Computed values

When La2Cu3GaGe4 [P-4m2] is calculated with HSE06, the density of states within about 0.4 eV of the Fermi level is 0.185 states/eV per atom.